| compound | symmetry | case | functional | remark | result |
|---|---|---|---|---|---|
| Hf2Mg2GeO8 | C2 | - | MACE-MPA-0+D3(BJ) (machine-learned potential) | - | atomic volume 12 Å3/atom |
| GaInCu2Se2Te2 | C2 | (001) biaxial strain, ε = -3% | DFT (PBEsol) | - | energy relative to the unstrained structure 15.19 meV/atom; average in-plane stress (σxx + σyy)/2 (tensile > 0) -3.217 GPa |
| CoNi2Ga | P4/mmm | -3% uniaxial strain along [001] | DFT (r2SCAN) | - | atomic volume 11 Å3/atom |
| SnTi | P6/mmm | - | DFT (PBEsol) | - | direction-averaged resistivity scaling figure of merit (ρ0λ) 14.25 10⁻¹⁶ Ω m²; in-plane ρ0 × λ (⊥ c) 11.99 10⁻¹⁶ Ω m²; ρλ product along [001] 22.87 10⁻¹⁶ Ω m² |
| YAuSi | P63mc | - | HSEsol | - | lowest Γ-point phonon frequency excluding acoustic modes (imaginary reported as negative) 75.78 1/cm |
| In3AlAs2Bi2 | P3m1 | - | DFT (PBEsol) | without LO-TO splitting | highest phonon wavenumber at q = 0 (without LO–TO splitting) 312 1/cm |
| Zn2Sn2Sb3P | C2 | - | hybrid DFT (HSE06) | - | direction-averaged hole mass mh (harmonic mean) 0.089 mₑ; alloy formation enthalpy from the I-42d parent compounds ZnSnP2 and ZnSnSb2 22.87 meV/atom |
| BeK4P2 | R-3m | - | DFT-LDA | - | formation energy per atom -0.4 eV per atom |